First-principles data

Crystal	System	Theory	Remark	Result
NbSe2	As substituting for Se in a sheet, under -0.75% of biaxial strain in its plane, 12.5% As	LDA	-	geometric thickness (center to center of the outermost atoms) 3.379 Å; mean distance between the dopant and its 3 nearest neighbours 2.532 Å; per-atom area change ΔA/A0 0.000 %
Sb2SeTe2	neutral Sb vacancy (next to 6 Te) in a sheet, 35-atom cell	GGA-PBEsol	-	geometric thickness (center to center of the outermost atoms) 7.185 Å; average nearest-neighbor outward relaxation at the defect site -0.163 Å; largest displacement of a host atom 0.231 Å
W2MoS6	neutral S vacancy (next to 2 Mo and 1 W) in a sheet, simulation box of 27 atoms	GGA-PBE	-	geometric thickness (center to center of the outermost atoms) 3.209 Å; average nearest-neighbor outward relaxation at the defect site -0.014 Å; largest displacement of a host atom 0.069 Å
ZnH2O2	neutral O vacancy in a sheet, simulation box of 35 atoms	GGA-PBE	-	geometric thickness (center to center of the outermost atoms) 4.043 Å; average nearest-neighbor outward relaxation at the defect site -1.147 Å; largest displacement of a host atom 1.147 Å
NbS2I2	Te on the I site in a sheet, 8.33% Te substitution	r²SCAN	-	geometric thickness (center to center of the outermost atoms) 4.076 Å; mean distance between the dopant and its 2 nearest neighbours 2.904 Å; per-atom area change ΔA/A0 -0.455 %
BiSbSeTe2	neutral Te-on-Se antisite in a sheet, 35-atom cell	GGA-PBE	-	geometric thickness (center to center of the outermost atoms) 7.305 Å; average nearest-neighbor outward relaxation at the defect site 0.094 Å; largest displacement of a host atom 0.102 Å
Fe4Ni	slab cut parallel to the (001) plane, thickness: approx. 7 Å	GGA-PBE	doubtful	geometric thickness (center to center of the outermost atoms) 5.553 Å
TaSe2	neutral Ta vacancy in a sheet, 36-atom cell	GGA-PBE	-	geometric thickness (center to center of the outermost atoms) 3.301 Å; average nearest-neighbor outward relaxation at the defect site -0.015 Å; largest displacement of a host atom 0.109 Å
ordered InSe0.5S0.5	neutral In vacancy (next to 1 In and 3 S) in a sheet, simulation box of 36 atoms	GGA-PBE	-	geometric thickness (center to center of the outermost atoms) 5.320 Å; average nearest-neighbor outward relaxation at the defect site 0.122 Å; largest displacement of a host atom 0.977 Å
titanium disulphide	Al on the Ti site in a sheet, 25% Al substitution	GGA-PBEsol	-	geometric thickness (center to center of the outermost atoms) 2.890 Å; mean distance between the dopant and its 6 nearest neighbours 2.402 Å; per-atom area change ΔA/A0 -0.664 %
TlGaSSe	neutral Tl-on-Ga antisite in a sheet, 36-atom cell	GGA-PBE	-	geometric thickness (center to center of the outermost atoms) 5.459 Å; average nearest-neighbor outward relaxation at the defect site 0.531 Å; largest displacement of a host atom 1.504 Å
ordered SnSe0.5S1.5	neutral S-on-Se antisite defect in a sheet, simulation box of 36 atoms	GGA-PBE	-	geometric thickness (center to center of the outermost atoms) 3.294 Å; average nearest-neighbor outward relaxation at the defect site -0.002 Å; largest displacement of a host atom 0.033 Å
hafnium(IV) sulfide	neutral S vacancy in a sheet, simulation box of 36 atoms	GGA-PBE	-	geometric thickness (center to center of the outermost atoms) 3.116 Å; average nearest-neighbor outward relaxation at the defect site 0.395 Å; largest displacement of a host atom 0.395 Å
ordered SnS0.25Se1.75	neutral Sn vacancy (site 4 of 4) in a sheet, simulation box of 36 atoms	GGA-PBE	-	geometric thickness (center to center of the outermost atoms) 3.668 Å; average nearest-neighbor outward relaxation at the defect site 0.221 Å; largest displacement of a host atom 1.166 Å
Al2InGaSe4	neutral Se vacancy (next to 2 Al and 1 Ga) in a sheet, simulation box of 32 atoms	GGA-PBE	-	geometric thickness (center to center of the outermost atoms) 5.321 Å; average nearest-neighbor outward relaxation at the defect site -0.179 Å; largest displacement of a host atom 0.429 Å
Zr2S2SeTe	neutral S vacancy (site 2 of 2) in a sheet, simulation box of 36 atoms	GGA-PBE	-	geometric thickness (center to center of the outermost atoms) 3.383 Å; average nearest-neighbor outward relaxation at the defect site 0.455 Å; largest displacement of a host atom 0.465 Å